DFT results

When a thin (101̄0)-oriented layer of NbN (niobium nitride) (approximately 10 Å thick) is calculated with RPBE, the density of states within about 0.2 eV of the Fermi level is 0.478 states/eV per atom.
We ran PBE+D3(BJ) on a freestanding sheet of PbGeAs₂ (Cm) (2 layers thick) and found that its ionization energy is 4.69 eV.
We ran vdW-DF-cx on a sheet of r-BN (R3m) (1 layer) and found that its cleavage energy is 0.54 J/m².
We ran DFT (PBEsol) on Zn substituting for In in Cs2AgInCl6 double perovskite (Fm-3m) (1 in 4) and found that its computed widest gap near the Fermi level is 0.847 eV and its computed gap between filled and empty levels is 0.000 eV.
We ran DFT (r2SCAN) on a (101)-oriented surface of SrFe₂As₂ (Sr-122) (I4/mmm) (11.3-Å-thick slab) (remark: doubtful) and found that its density of states within about 0.2 eV of the Fermi level is 0.924 states/eV per atom.
When the (100) surface of Si3GeSn2 (Imm2) (6.2 Å film, hydrogen-capped) is calculated with revPBE, the ionization energy is 4.56 eV.
We ran r²SCAN+D3(BJ) on a freestanding sheet of CaMg₂Cl₆ (C2/m) (2 layers thick) and found that its electron affinity is 2.44 eV.
We ran DFT (PBE) on C at the N position (CN) in ZrHfN₂ (P6̄m2) (site fraction 1/18) and found that its substitution energy is 1.75 eV.
We ran DFT (r2SCAN) on Bi at the Ge position (BiGe) in Si₆C₅Ge (P1) (site fraction 1/4) (remark: doubtful: it includes the strain energy of another functional's geometry) and found that its substitution energy is 3.65 eV.
When a neutral vacant Al site (VAl) in AlInP₂ (P4̄m2) (32-atom supercell, elemental reference states) is calculated with SevenNet-0 (machine-learned potential), the formation energy is 3.20 eV.
When a (112̄0)-oriented surface of Mg₅S₄Se (R3m) (8.1-Å-thick slab) is calculated with PBE+D3 (remark: doubtful: it includes the strain energy of another functional's geometry), the surface energy is 0.75 J/m².
We ran DFT (LDA) on a (112̄0)-oriented surface of CaFI (P6₃/mmc) (8.3-Å-thick slab) and found that its ionization energy is 5.64 eV.
When Pb at the Pt position (PbPt) (next to 5 Ge, 4 Ni and 1 Si) in Ni₂Pt₂SiGe₃ (Pm) (site fraction 1/8) is calculated with DFT (r2SCAN), the substitution energy is 4.52 eV.
When a neutral O vacancy (next to 4 Cr) in a sheet of Cr3AlO4Cl4 (24-atom cell, from the pure elements) is calculated with DFT (LDA) (remark: doubtful: it includes the strain energy of another functional's geometry), the formation energy is 5.32 eV.
We ran hybrid DFT (HSE06) on the (001) surface of diamond cubic Si (Fd-3m) (6.8 Å film, hydrogen-capped) and found that its ionization energy is 5.75 eV.
When a (010)-oriented surface of NiAl₃ (nickel trialuminide) (C2/m) (8.3-Å-thick slab) is calculated with DFT (PBEsol), the surface energy is 1.31 J/m².
When a (110)-oriented surface of xenotime-type scandium phosphate (4.7-Å-thick slab) is calculated with r²SCAN+rVV10, the ionization energy is 8.22 eV.
When Zn₇HgSe₇S (Pm) is calculated with DFT (PBE), the formation energy is -0.63 eV per atom.
We ran PBE+D3(BJ) on a sheet of MgHgI4 (P21/m) (2 layers) (remark: doubtful) and found that its hole mass (harmonic mean over directions) is 0.976 m_e.
When Al₈Cu₂RuCo (I4/mmm) is calculated with MACE-MPA-0 (machine-learned potential), the bulk modulus is 114 GPa.
When a (010)-oriented surface of orthorhombic magnesium germanium nitride (Pna2₁) (16.6-Å-thick slab) is calculated with DFT (LDA) (remark: doubtful: it includes the strain energy of another functional's geometry), the surface energy is 1.96 J/m².
We ran HSE06@PBE on the (010) surface of In3AlAs4 (Cm) (4.2 Å film) and found that its computed band gap is 2.19 eV.
When Ga4As3P (P-43m) is calculated with PBE+D3(BJ), the volume is 22.5 Å³ per atom.
We ran DFT (PBE) on a (111)-oriented surface of fcc cobalt (16.2-Å-thick slab) and found that its mean distance to the nearest neighbour is 2.450 Å, its distance between the film's outermost nuclei is 14.14 Å and its shortest distance between two atoms is 2.432 Å.
We ran RPBE on InScO₃ (R3̄) and found that its electron effective mass is 0.47 electron masses.
Experimentally, LiNbO3 (R3c) has an electron affinity of 1.5 eV. When the (11-20) surface of ferroelectric LiNbO3 (R3c) (7.8 Å film) is calculated with vdW-DF2, the electron affinity is 4.54 eV.
When a thin (112̄0)-oriented layer of TiWC₂ (t_film ≈ 8 Å, surface ∥ parent {110}_cubic) is calculated with RPBE, the work function is 3.97 eV.
When a sheet of WMo2S6 (Cm) (1 layer) is calculated with DFT (PBEsol), the computed band gap is 1.84 eV.
We ran DFT (PBE) on a (010)-oriented surface of karrooite (magnesium dititanate) (Cmcm) (9.8-Å-thick slab) and found that its electron affinity is 5.09 eV.
We ran DFT (LDA) on a (100)-oriented surface of CuCoV (I4mm) (7.5-Å-thick slab) and found that its magnetic moment is 0.21 μB per atom.
We ran DFT (LDA) on a (100)-oriented surface of Ga₅P₄Sb (I4̄m2) (7.9-Å-thick slab) and found that its electron affinity is 4.21 eV.
We ran PET-MAD-S 1.6 (machine-learned potential) on a (112̄0)-oriented surface of PdCs₂C₂ (P3̄m1) (8.6-Å-thick slab) and found that its surface energy is 0.31 J/m².